First-principles data

| Crystal | Symmetry | System | Method | Remark | Result |
|---|---|---|---|---|---|
| In2TeS2(101) surface | I4_1md | - | r²SCAN | may be polar | specific surface energy 0.48 J m⁻² |
| yttrium aluminium monoclinic (Y4Al2O9) | - | Al-site Fe | r2SCAN, against HSE06's band edges | - | donor ionization energy 4.27 eV; acceptor level above the VBM 4.10 eV; deepest defect energy level (above the VBM or below the CBM, whichever is closer) 1.93 eV; photon energy ħω_max at the maximum of the defect emission band 2.89 eV; classical capture barrier 1.73 eV |
| CaNiAl4(112) surface | Cmcm | spin-paired calculation | r²SCAN | - | specific surface energy 1.27 J m⁻² |
| SrGaIrO6 | P312 | - | r²SCAN | the crystal is unstable | O2 release energy -1.55 eV per molecule |
| Na7Sr8Mn8CoH48(1-10) surface | P1 | - | r²SCAN | may be polar | specific surface energy 0.39 J m⁻² |
| Cs4Au(130) surface | Cmmm | - | r2SCAN+rVV10 | - | WF 2.00 eV |
| TiMnGe | P-62m | elements: metals | r²SCAN | - | lowest antisite pair formation energy 1.31 eV |
| ThCr2Ge2C | P4/mmm | - | r2SCAN+rVV10 | - | density 8.95 g/cm^3; energy relative to the most stable decomposition products 40 meV atom⁻¹; cohesive energy (E_coh) 5.35 eV atom⁻¹; Fermi-level density of states 0.51 per eV per atom |
| NaPt3O6 | Cmmm | - | r²SCAN | - | density 10.12 g/cm^3; energy relative to the most stable decomposition products -21 meV atom⁻¹; cohesive energy (E_coh) 4.38 eV atom⁻¹; Fermi-level density of states 0.16 per eV per atom |
| TlDySe2 | R-3m | - | r2SCANh | - | average volume per atom 28.9 Å3/atom |
| SrMgAg5 | I-4m2 | - | r²SCAN | - | modulus of elasticity in shear 22 GPa; Young's modulus 59 GPa |
| SrRh3Sb2 | C2/m | - | r²SCAN | - | net magnetization 0.00 μB/atom |
| Bi8Al16PoSe31 | P1 | - | HSEsol | - | calculated bandgap 2.79 eV |
| LiGe3AsTe5 | Cm | - | HSE06 | - | calculated minimum direct energy gap 0.61 eV; calculated band gap including spin-orbit coupling 0.38 eV |
| Sc11Nb3O24 | P1 | Sc-site Mn | the study of a defect (r2SCAN, against HSE06's band edges) | - | formation energy of the defect with the Fermi level at mid-gap, under growth conditions that favour it 0.35 eV |
| Ruddlesden-Popper Ca2MnO4 | I4_1/acd | - | r2SCAN+U | - | bulk modulus B0 156 GPa |